Computed values

Q: What does GGA-PBEsol give for W2TeReO12 in Pmmm?
A: The volume per atom is 13.8 Å^3/atom.

Task: estimate the GGA-PBE result for CrAgTe<sub>2</sub> in R3m.
Answer: lowest zone-centre optic mode frequency (negative when imaginary) 51.59 cm⁻¹

Task: estimate the LDA result for Mo<sub>3</sub>NbS<sub>8</sub> in P-6m2 (ε = +1.5% along [0001], all other strain components zero).
Answer: electronic DOS in a window of about ±0.4 eV centered on the Fermi energy 0.189 states/eV per atom

Q: What does r²SCAN give for GaInCu<sub>2</sub>S<sub>4</sub> in I-4 (with the lattice vectors of Cu<sub>2</sub>InGaSe<sub>4</sub>)?
A: The calculated E<sub>g</sub> is 0.23 eV.

Task: estimate the vdW-DF-cx result for ordered Sn<sub>0.2</sub>Si<sub>0.3</sub>Ge<sub>0.5</sub> in Imm2 (-1.5% uniaxial strain parallel to [010]).
Answer: volume per atom 24.2 Å^3/atom

Task: estimate the LDA result for Cd2SSe in R3m.
Answer: E<sub>form</sub> -0.61 eV per atom

Task: estimate the r2SCAN+D3(BJ) result for Hf3Zr2S5Te5 in P3m1 (+0.5% biaxial strain in the (0001) plane).
Answer: out-of-plane strain ε<sub>⊥</sub> for the (0001) orientation -0.289 %

Q: What does GGA-PBEsol give for ferroelectric LiNbO3 in R3c?
A: The mean electronic dielectric constant ε<sub>∞</sub> is 5.483, the zero-frequency electronic refractive index (directional average) is 2.342 and the double refraction (n<sub>e</sub> − n<sub>o</sub>) is -0.036.
Experiment gives it an electronic permittivity of 4.5 (single crystal, at 1060 nm, square of refractive index at 1.06 um), a refractive index of 2.2 (at 1550 nm) and a size of the birefringence of 0.09 (single crystal, at 589 nm).

Task: estimate the LDA result for AlIn<sub>2</sub>P<sub>2</sub>As in I-4m2.
Answer: lowest zone-centre optic mode frequency (negative when imaginary) 55.30 cm⁻¹

Q: What does rigid-ion Morse (force field) give for TiSnBa<sub>2</sub>O<sub>6</sub> in Fm-3m ((001)-plane biaxial strain: -2%)?
A: The strain energy per atom is 8.675 meV/atom and the half-trace of the in-plane stress tensor (compression negative) is -5.376 GPa.

Q: What does r²SCAN give for CuCo<sub>8</sub>NbTi<sub>2</sub> in Pmm2 ((001)-plane biaxial strain: +2%) (remark: doubtful)?
A: The strain energy per atom is 10.20 meV/atom.

Task: estimate the MACE-MPA-0 (machine-learned potential) result for Ba2CdGeO5 in Pmm2.
Answer: E<sub>form</sub> -1.98 eV per atom

Q: What does SevenNet-l3i5 (machine-learned potential) give for HfCo6Ge6 in P6/mmm?
A: The volume per atom is 13.2 Å^3/atom.

Q: What does GGA-PBE give for CuNiRu<sub>2</sub> in Cm?
A: The electronic DOS in a window of about ±0.2 eV centered on the Fermi energy is 1.079 states/eV per atom and the average Fermi velocity is 2.541 10⁵ m/s.

Task: estimate the LDA result for ordered Ga<sub>0.5</sub>Al<sub>0.5</sub>Sb in Cm.
Answer: harmonic mean of the directional hole effective masses 0.121 m0

Q: What does MACE-MPA-0 (machine-learned potential) give for AlScGa<sub>2</sub>O<sub>6</sub> in R-3?
A: The bulk elastic modulus is 162 GPa.